DFT results

tetragonal tungstia (P4/nmm, tetragonal) was studied in r2SCAN meta-GGA, where its transverse speed of sound in a polycrystal equals 3.760 km/s and its elastic Debye temperature equals 516.5 K. In experiments on WO3 (phase not stated), the Debye temperature is 380 K (1 to 55 K, calorimetric, heat capacity).
Al2PAs (R3m) was studied in DFT (PBE), where its transverse speed of sound in a polycrystal equals 3.804 km/s and its elastic Debye temperature equals 447.9 K.
trigonal AlGaIn4P6 (P3m1, trigonal) was studied in DFT (PBEsol), where its transverse speed of sound in a polycrystal equals 2.854 km/s and its elastic Debye temperature equals 330.1 K.
hexagonal Nb2TaVN4 (P-6m2, hexagonal) (P-6m2 order with 9% unlike pairs) was studied in PET-OMat-S (machine-learned potential), where its transverse speed of sound in a polycrystal equals 4.729 km/s and its elastic Debye temperature equals 712.5 K.
face-centered cubic aluminium was studied in DFT (PBEsol), where its transverse speed of sound in a polycrystal equals 3.544 km/s and its elastic Debye temperature equals 466.9 K. As measured, Al (Fm-3m) has a transverse speed of sound of 3.1 km/s (273 K) and a Debye temperature of 398 K (representative value).
Within PBE+D3, Al3As2Sb (I-4m2) is found to have a transverse speed of sound in a polycrystal of 3.034 km/s and an elastic Debye temperature of 342.5 K.
Within RPBE, cubic RbNiF3 (Pm-3m) is found to have a transverse speed of sound in a polycrystal of 2.945 km/s and an elastic Debye temperature of 397.6 K. Experiment gives RbNiF3 (P63/mmc) a Debye temperature of 325 K (single crystal, calorimetric, low temperature, lattice part after subtracting calculated spin-wave specific heat, ac calorimetry).
trigonal Al3P2As (P3m1, trigonal) was studied in PBE+D3(BJ), where its transverse speed of sound in a polycrystal equals 3.955 km/s and its elastic Debye temperature equals 474.2 K.
orthorhombic Al5NP3As (Imm2, orthorhombic) was studied in r2SCAN meta-GGA, where its transverse speed of sound in a polycrystal equals 4.421 km/s and its elastic Debye temperature equals 554.5 K.
Within DFT (PBEsol), orthorhombic ordered AlSe0.5S0.5 (Pmn21, orthorhombic) is found to have a transverse speed of sound in a polycrystal of 2.278 km/s and an elastic Debye temperature of 261.8 K.
orthorhombic VWN2 (Pmm2, orthorhombic) was studied in DFT (PBEsol), where its transverse speed of sound in a polycrystal equals 4.574 km/s and its elastic Debye temperature equals 718.1 K.
orthorhombic SnTiGe2O8 (Cmmm, orthorhombic) was studied in DFT (PBEsol), where its transverse speed of sound in a polycrystal equals 4.398 km/s and its elastic Debye temperature equals 669.1 K.
Within DFT (PBEsol), CdBe3Te4 (Cm) is found to have a transverse speed of sound in a polycrystal of 2.282 km/s and an elastic Debye temperature of 259.0 K.
ZrGeO4 (Cmmm) was studied in DFT (PBEsol), where its transverse speed of sound in a polycrystal equals 4.347 km/s and its elastic Debye temperature equals 646.5 K.
Within SevenNet-l3i5 (machine-learned potential), trigonal MoV2TiN4 (P-3m1, trigonal) (P-3m1 order with 9% unlike pairs) is found to have a transverse speed of sound in a polycrystal of 3.236 km/s and an elastic Debye temperature of 512.3 K.
Within MACE-MPA-0 (machine-learned potential), trigonal AlCrTiC (P-3m1, trigonal) (P3m1 order with 17% unlike pairs) is found to have a transverse speed of sound in a polycrystal of 4.627 km/s and an elastic Debye temperature of 659.3 K.